First-principles data

r2SCAN gives a tellurium-for-chromium substitution in C40 CrSi2 (space group P6222) (1 out of 9) a calculated energy gap between occupied and unoccupied states of 0.000 eV.
r2SCAN+SOC predicts that a palladium-for-aluminum substitution in Ti4AlN3 MAX phase (x_Pd = 12.5%) has a calculated energy gap between occupied and unoccupied states of 0.000 eV.
PBEsol+D3(BJ) gives a germanium-for-gallium substitution (site 2 of 2) in InGa2Al3Sb6 (indium gallium aluminum antimonide) (space group Cm) (1 out of 6) a calculated energy gap between occupied and unoccupied states of 0.000 eV.
r2SCAN-L predicts that a zinc-for-bismuth substitution in trirutile MgBi2O6 (1 out of 8) has a calculated energy gap between occupied and unoccupied states of 0.000 eV.
r2SCAN+rVV10 predicts that Pb8Sn8Se4SbTe11 (space group R3m) has a calculated energy gap between occupied and unoccupied states of 0.000 eV.
LDA gives a neutral Cr vacancy in CrS2 (space group R3m) (48-atom cell) a calculated energy gap between occupied and unoccupied states of 0.000 eV.
PBEsol predicts that a neutral silver-on-copper antisite in Sr2AgCuAs2 (strontium silver copper arsenide) (space group P-6m2) (24-atom host supercell) has a calculated energy gap between occupied and unoccupied states of 0.000 eV.
HSE06 predicts that Cu2CdGeTe4 (space group I-42m) has a calculated energy gap between occupied and unoccupied states of 0.754 eV.
r2SCAN gives PdSe2 (palladium selenide) (space group Pbca) a calculated energy gap between occupied and unoccupied states of 0.000 eV.
HSE06 gives a germanium-for-selenium substitution in rock-salt SnSe (space group Fm-3m) (1 out of 16) a calculated energy gap between occupied and unoccupied states of 0.000 eV.
PBEsol predicts that a neutral tellurium monovacancy (next to 1 Ge, 1 Sb and 2 Sc) in ScGeSbTe4 (space group P1) (28-atom host supercell) has a calculated energy gap between occupied and unoccupied states of 0.147 eV.
r2SCAN0 gives a gold-for-magnesium substitution in MgTiF6 (magnesium titanium fluoride) (space group Fm-3m) (1 out of 8) a calculated energy gap between occupied and unoccupied states of 4.306 eV, a net μ_spin per cell of 1 μ_B and a largest on-site spin moment of 0.722 μ_B.
r2SCAN gives Si4Ge3Sn (space group C2) a calculated energy gap between occupied and unoccupied states of 0.113 eV.
HSE06 predicts that a neutral Sb vacancy (site 1 of 3) in In2GaAl3Sb6 (space group P-4m2) (24-atom cell) has a calculated energy gap between occupied and unoccupied states of 0.000 eV.
PBEsol+D3(BJ) predicts that BiBr (space group P-1) (remark: doubtful: it relaxed to a cell whose proportions differ from the given one's by over 8%) has a calculated energy gap between occupied and unoccupied states of 0.084 eV.
PBEsol predicts that ScNi2B (scandium nickel boride) (space group P3212) has a calculated energy gap between occupied and unoccupied states of 0.000 eV.